SiIN(CH3)2 adsorbed on the TiSi2 (131) facet terminated by silicon and titanium (C54 structure, a axis shortest, c axis longest) | r2SCAN+rVV10//rev-vdW-DF2 (remark: the same calculation in rev-vdW-DF2 missed its lab check; a bond is so stretched that an adsorbate may be little more than its pieces; some starts fell apart, so it may be short-lived) | ΔE_f (references: CH4(g), NH3(g), SiH4(g), HI(g), H2(g)): -1.85 eV
CH2 surface species on a TaSi2(10-12) slab with silicon termination | r2SCAN+rVV10//rev-vdW-DF2 (remark: the same calculation in rev-vdW-DF2 missed its lab check; the surface itself rearranges) | formation energy (reference species: CH4(g), H2(g)): 0.56 eV
O vacancy in the vicinity of the a-In3GaZn2O8/a-HfO2 interface, 3.4 Å from interface 1 in a-HfO2, coordinated by 3 Hf, E_F at the a-In3GaZn2O8 VBM, chemical potential referenced to O2 molecules | DFT (r2SCAN) (remark: one site in one model; the defect moves or rebonds away from this site; not converged with the cell's size; a lower structure may be missing; not checked against measurements) | formation energy (q = +2): 0.89 eV
H2O/2OH defect from one additional water molecule in a-InGaZnO4 (3 K/ps quench), at a site beside a void where it rests at charge 0 as two hydroxyls, with O bonded to In at 2.18 Å, In at 2.31 Å, Zn at 2.38 Å, and O bonded to Zn at 2.05 Å, In at 2.12 Å, In at 2.38 Å, Fermi level at the conduction band minimum, against water vapour | DD-PBE0 (remark: a learned potential made the glass; not checked against measurements, and a related check on crystals missed; without dispersion; one site in one model) | defect formation energy, q = 0: -0.45 eV
Mo(cyclo[CCHCHCHCH])(CH2CHCH2)(CO)2 adsorbed on Mo(111) | r2SCAN+rVV10//rev-vdW-DF2 (remark: the same calculation in rev-vdW-DF2 missed its lab check; some starts fell apart, so it may be short-lived) | E_form using solid Mo and CH4, H2O and H2 gases as references: 9.14 eV
CCHCHCHCCH2CH2CO on the (211) surface of rhodium | RPBE//rev-vdW-DF2 (remark: the same calculation in rev-vdW-DF2 missed its lab check) | ΔE_form with CH4, H2O and H2 gases as the energy reference: 9.94 eV
H interstitial near the amorphous HfO2/amorphous Al2O3 interface, depth of 0.3 Å in amorphous Al2O3 from interface 2, 1 O neighbor(s) in charge state +1, 2 Hf neighbor(s) in charge state -1, E_F = E_VBM of a-HfO2, referenced to molecular H2 | HISS (remark: one site in one model; not converged with the cell's size; not checked against measurements) | formation energy (q = -1): 4.26 eV
SiH on the (111) surface of iridium | RPBE//rev-vdW-DF2 (remark: the same calculation in rev-vdW-DF2 missed its lab check) | formation energy (reference species: SiH4(g), H2(g)): -1.68 eV
self-trapped holes (a peroxide at charge +2) in amorphous In-Ga-Zn oxide (In:Ga:Zn = 4:2:3), on atoms within a few Å of an O site at the top of the valence band, originally bonded to Zn at 1.91 Å, In at 2.11 Å, In at 2.12 Å, Fermi level at the conduction band minimum, against the perfect film | hybrid DFT (HSE06) (remark: a learned potential made the glass; not checked against measurements, and a related check on crystals missed; a single hole may be bound too weakly; one site in one model) | defect formation energy, q = +1: 1.56 eV
atomic H adsorbed on Si-terminated CoSi2(111) precovered with 2.0 Co(Cp) per nm², periodic surface cell of 1.49 square nanometres | r2SCAN+rVV10//rev-vdW-DF2 (remark: the same calculation in rev-vdW-DF2 missed its lab check on clean surfaces) | E_form (ref. H2(g)): -0.41 eV
CH2C(C)O on the (111) surface of platinum | RPBE//rev-vdW-DF2 (remark: the same calculation in rev-vdW-DF2 missed its lab check) | ΔE_form with CH4, H2O and H2 gases as the energy reference: 4.98 eV
F_O in amorphous In-Ga-Zn-O (In:Ga:Zn = 1:3:6), at an O site originally bonded to In at 2.12 Å, Zn at 2.15 Å, In at 2.29 Å, In at 2.41 Å, Fermi level at the conduction band minimum, against ½F2 and ½O2 | HISS (remark: a learned potential made the glass; not checked against measurements; one site in one model) | defect formation energy, q = +1: -0.81 eV | defect formation energy, q = -1: -0.86 eV
F-doped amorphous In-Zn-O (one F_O, In:Zn = 1:1), O site originally coordinated by three In at 2.08, 2.12 and 2.15 Å, Fermi level at the CBM, relative to ½F2 and ½O2 | hybrid DFT (HSE06) (remark: a learned potential made the glass; not checked against measurements; one site in one model; may include the glass's own relaxation) | defect formation energy, q = +1: -1.32 eV
SiHN(C(CH3)(NCH(CH3)2))(CH(CH3)2) adsorbate on the (0001) face of cobalt | RPBE//rev-vdW-DF2 (remark: the same calculation in rev-vdW-DF2 missed its lab check) | energy of formation from CH4(g), NH3(g), SiH4(g) and H2(g): 8.14 eV
Co(CO)_ad on the CoSi(100) facet terminated by both Co and Si and already bearing SiCl at a surface density of 8.5 nm⁻², periodic surface cell of 1.17 square nanometres | rev-vdW-DF2 (remark: this method missed its lab check on clean surfaces; the layer rearranges into a higher form than its reference, and a lower one may exist; the search may have missed a lower arrangement of the layer) | E_form using solid Co and CH4, H2O and H2 gases as references: 0.89 eV | E_ads − E_ads(clean surface), positive if weaker: -0.81 eV
interstitial H near the interface of nitrided SiO2 on 4H-SiC(11-20), 5.5 Å into the amorphous SiO2 from interface 1, bonded to 1 O at charge +1, bonded to 1 Si at charge -1, Fermi level at the VBM of 4H-SiC, against H2 molecules | hybrid DFT (HSE06) (remark: one site in one model; not checked against measurements) | formation energy (q = 0): 2.27 eV